Calculated properties

| Formula | Case | Theory | Remark | Result |
|---|---|---|---|---|
| gaseous GeH3(OMe) | name: methoxygermane | ωB97M-V without VV10//ωB97X-D3(BJ) | - | dipole moment 1.20 D |
| gaseous MgCp(iPr) | - | PBE0-D3(BJ) | - | dipole moment 0.85 D; HOMO energy -5.99 eV; calculated HOMO-LUMO gap 5.55 eV; zero-point energy 461.1 kJ/mol; standard entropy at 298 K 426 J/(mol K); harmonic wavenumber of the strongest infrared band 802 cm-1 |
| gaseous C13H36Si4 (SMILES C[Si](C)(C)C([Si](C)(C)C)([Si](C)(C)C)[Si](C)(C)C) | from the crystal with space group P213, 4 formula units per primitive cell | rev-vdW-DF2 | - | dipole moment 0.00 D; lowest harmonic wavenumber 108 cm-1; mean Si-C bond length 1.900 Å |
| gaseous AlCl(OSiH3) | name: chloro(siloxo)aluminium | ωB97M-V without VV10//ωB97X-D3(BJ) | - | dipole moment 1.52 D |
| an isolated pair of neutral Ne and Mg atoms | lowest electronic state found, positive if the Mg end is positive | scalar-relativistic r2SCAN | - | dipole moment (0.1 Å apart) 1.36 D; dipole moment (0.125 Å apart) -0.39 D; dipole moment (0.15 Å apart) -0.63 D; dipole moment (0.2 Å apart) -0.65 D; dipole moment (0.25 Å apart) -0.52 D; dipole moment (0.3 Å apart) -1.59 D |
| gaseous GeCl3(OAc) | name: (acetato)trichlorogermane | ωB97M-V without VV10//ωB97X-D3(BJ) | - | dipole moment 2.41 D |
| gaseous TaF2Cl3 | name: trichlorodifluorotantalum | ωB97M-V without VV10//ωB97X-D3(BJ) | - | dipole moment 0.01 D |
| isolated neutral O–F atom pair | μ < 0 if F is δ−, lowest-energy electronic solution found | scalar-relativistic r2SCAN | - | dipole moment (0.07 Å apart) -0.14 D; dipole moment (0.1 Å apart) -0.24 D; dipole moment (0.125 Å apart) -0.31 D; dipole moment (0.15 Å apart) -0.38 D; dipole moment (0.2 Å apart) -0.49 D; dipole moment (0.25 Å apart) -0.42 D |
| gaseous Al(Si(OSiH3)3)(CH3CH(CH3)O)(CH3) | - | ωB97X-D3(BJ) | - | dipole moment 0.93 D |
| gaseous TiCl3(dmp) | dmp: 3-dimethylaminopropyl | PBE0-D3(BJ) | - | dipole moment 6.15 D; HOMO energy -7.63 eV; calculated HOMO-LUMO gap 5.05 eV; zero-point energy 454.6 kJ/mol; standard entropy at 298 K 480 J/(mol K); harmonic wavenumber of the strongest infrared band 428 cm-1 |
| gaseous BMe2(NCO) | - | PBE0-D3(BJ) | - | dipole moment 2.18 D; HOMO energy -8.11 eV; calculated HOMO-LUMO gap 7.13 eV; zero-point energy 238.5 kJ/mol; standard entropy at 298 K 358 J/(mol K); harmonic wavenumber of the strongest infrared band 2407 cm-1 |
| gaseous GaMe3(PH3) | name: trimethyl(phosphine)gallium | ωB97M-V without VV10//ωB97X-D3(BJ) | - | dipole moment 3.08 D |
| gaseous Si(CH3)(NH2)3 | - | ωB97X-D3(BJ) | - | dipole moment 0.77 D |
| gaseous Zn(OMe) | name: methoxozinc | ωB97M-V without VV10//ωB97X-D3(BJ) | - | dipole moment 1.64 D |
| isolated neutral Ne–Ni atom pair | μ < 0 if Ni is δ−, lowest-energy electronic solution found | scalar-relativistic r2SCAN | - | dipole moment (1.6 Å apart) -2.58 D; dipole moment (1.8 Å apart) -2.11 D; dipole moment (2 Å apart) -1.66 D; dipole moment (2.2 Å apart) -1.26 D; dipole moment (2.4 Å apart) -0.93 D; dipole moment (2.6 Å apart) -0.66 D |
| isolated neutral S–Te atom pair | μ < 0 if Te is δ−, lowest-energy electronic solution found | scalar-relativistic r2SCAN | - | dipole moment (0.25 Å apart) 4.21 D; dipole moment (0.3 Å apart) 1.74 D; dipole moment (0.35 Å apart) 2.30 D; dipole moment (0.45 Å apart) -2.67 D; dipole moment (0.5 Å apart) -3.12 D; dipole moment (0.6 Å apart) -0.63 D |
| gaseous Pt(SiH3)2(CH3)2(CO) | - | ωB97X-D3(BJ) | a species has a lower, rearranged form | dipole moment 0.79 D |
| gaseous ZrMe(OMe) | name: methoxo(methyl)zirconium | ωB97M-V without VV10//ωB97X-D3(BJ) | a ground state's spin is unsure | dipole moment 1.01 D |
| isolated neutral Ca–Se atom pair | μ < 0 if Se is δ−, lowest-energy electronic solution found | scalar-relativistic r2SCAN | - | dipole moment (0.25 Å apart) -1.58 D; dipole moment (0.3 Å apart) -2.60 D; dipole moment (0.35 Å apart) -3.09 D; dipole moment (0.4 Å apart) -3.90 D; dipole moment (0.45 Å apart) -1.63 D; dipole moment (0.5 Å apart) -2.40 D |
| gaseous Ti(HCOO)Cl3 | - | ωB97X-D3(BJ) | - | dipole moment 2.71 D |
| gaseous SiH(OMe) | name: hydrido(methoxo)silicon | ωB97M-V without VV10//ωB97X-D3(BJ) | - | dipole moment 1.52 D |
| gaseous [AlMe2(OiPr)]2 | name: isopropoxodimethylaluminium dimer | ωB97M-V without VV10//ωB97X-D3(BJ) | - | dipole moment 0.09 D |
| isolated neutral Se–Pt atom pair | μ < 0 if Pt is δ−, lowest-energy electronic solution found | scalar-relativistic r2SCAN | - | dipole moment (0.8 Å apart) -1.50 D; dipole moment (0.9 Å apart) -0.37 D; dipole moment (1 Å apart) -1.15 D; dipole moment (1.1 Å apart) -1.17 D; dipole moment (1.2 Å apart) -0.48 D; dipole moment (1.3 Å apart) 0.02 D |
| gaseous HfCl3(dmp) | dmp: 3-dimethylaminopropyl | PBE0-D3(BJ) | - | dipole moment 6.09 D; HOMO energy -7.41 eV; calculated HOMO-LUMO gap 6.17 eV; zero-point energy 451.1 kJ/mol; standard entropy at 298 K 499 J/(mol K); harmonic wavenumber of the strongest infrared band 356 cm-1 |